formula & space group & theory & result \\
\hline
Pd2AuIn2 & Cmc21 & DFT-r2SCAN & DOS(E_F) 0.32 per eV per atom \\
Ti6Rh5Ge & Immm & DFT-r2SCAN & total magnetic moment per atom 0.00 μ_B/atom \\
Fr2LiBiBr6 & Fm-3m & r2SCAN+rVV10 & conduction-band effective mass 0.53 m₀ \\
C12H12IN3O & P-1 & r2SCAN+rVV10 & NN H–N separation 1.01 Å; NN C–H separation 1.08 Å; NN C–O separation 1.22 Å; NN C–N separation 1.33 Å; nearest-neighbour C–C distance 1.36 Å; NN C–I separation 2.06 Å \\
Ti2Pd3Sb & C2/m & DFT-r2SCAN & zz component of the Sb electric-field-gradient tensor in its principal axis system 22.3 ×10²¹ V/m²; EFG asymmetry (Sb) 0.20; absolute value of the nuclear quadrupole coupling constant of antimony 293 MHz; maximum antimony nuclear quadrupole resonance (NQR) frequency 87.3 MHz \\
UTa3O10 & Fddd & r2SCAN+U & volume magnetization μ_0M 0.062 T \\
paralstonite Ba0.5Ca0.5CO3 & - & GW (G0W0@r2SCAN) & calculated minimum direct energy gap 7.76 eV; quasiparticle renormalization factor Z at the VBM 0.80; quasiparticle residue at the bottom of the conduction band 0.85; calculated energy gap including spin-orbit interaction 7.75 eV; calculated E_g^dir (with SOC) 7.76 eV \\
Pb3TiO6 & Cmc21 & DFT-HSE06 & calculated E_gap 1.97 eV \\
Y2Zr3Si4 & P21/c & DFT-r2SCAN & elastic stiffness constant C44 74.4 GPa; elastic stiffness constant C55 71.1 GPa; elastic stiffness constant C66 93.6 GPa; elastic stiffness constant C15 2.5 GPa; elastic stiffness constant C25 -0.1 GPa; elastic stiffness constant C35 -14.6 GPa \\
La2NiRh3Ga4 & P-4m2 & DFT-r2SCAN & formation enthalpy -0.78 eV atom⁻¹ \\
LiScPdAl & F-43m & DFT-r2SCAN & L* (CIELAB colour) 72; CIELAB a* 11; b* -7; CIE 1976 a,b chroma 13 \\
Pd5AuIn3 & P63/mcm & DFT-r2SCAN & plasma energy ħω_p 5.10 eV; root-mean-square Fermi velocity 7.10 ×10⁵ m/s; electrical resistivity times electron MFP 14.2 ×10⁻¹⁶ Ω m²; minimum plasma energy ħω_p 4.99 eV; ω_p,max 5.16 eV; ρ × λ (best axis) 14.0 ×10⁻¹⁶ Ω m² \\